{"formula": "R3m InGaZnO4 with Sc substituted for 6.25% of the Zn atoms (7.7×10²⁰ cm⁻³)", "case": "crystal with Ga and Zn in separate layers, periodic array of neutral dopants, at the undoped r2SCAN lattice, no spin-orbit coupling", "xc": "TASK on r²SCAN geometries", "remark": "not checked against measurements", "number of conduction electrons per impurity atom": 1}
{"formula": "rock-salt TaC", "sg": "Fm-3m", "case": "Pd on Ta's site", "xc": "GGA-PBEsol", "remark": "not checked against measurements", "hydrostatic strain-induced shift in formation energy at ΔV/V = -1.5% [meV]": 30, "hydrostatic strain-induced shift in formation energy at ΔV/V = +1.5% [meV]": -35, "change in defect formation energy at -2% biaxial strain in the (001) plane [meV]": -24, "change in defect formation energy at +2% biaxial strain in the (001) plane [meV]": -140, "formation energy change ΔE_form (uniaxial stress ∥ [100], -1% strain) [meV]": 4, "formation energy change ΔE_form (uniaxial stress ∥ [100], +1% strain) [meV]": -30}
{"formula": "C-type Y2O3", "case": "complex formed by substitutional zirconium on the yttrium site and substitutional fluorine on the oxygen site, charge -1, spin 1/2, on the Y site with 6 O at a mean 2.28 Å, about C1 symmetry, nucleus: Y with 6 O at 2.23 to 2.36 Å, 3.76 Å from the atom with the most spin", "xc": "HSE06", "∫(ρ↑ − ρ↓) dV over the atom's Voronoi cell [electrons]": 0.117, "local s-channel spin population (PAW-sphere projection) [electrons]": 0.004, "atomic p spin population ρp (PAW sphere) [electrons]": 0.018, "d-orbital spin population in the atom's PAW sphere [electrons]": 0.054, "f component of the site's PAW-sphere spin magnetisation [electrons]": 0.004}
{"formula": "gas-phase ion-pair formation e⁻ + ScCl3(PMe3) → ScCl2(PMe3)⁺ + Cl⁻ + e⁻", "xc": "ωB97M-V//ωB97X-D3(BJ)", "remark": "not checked against measurements", "0 K thermochemical threshold energy [eV]": 7.60}